First-principles data

crystal, symmetry, theory, result
Hf3Ga3Al2, "Cmcm, #63", DFT (r2SCAN), minimum gallium–aluminum bond distance d_min 2.48 Å; minimum hafnium–gallium bond distance d_min 2.79 Å
ScTiRh4Al2, P4/mmm, DFT (r2SCAN), minimum rhodium–aluminum bond distance d_min 2.62 Å; minimum titanium–rhodium bond distance d_min 2.62 Å; minimum scandium–rhodium bond distance d_min 2.68 Å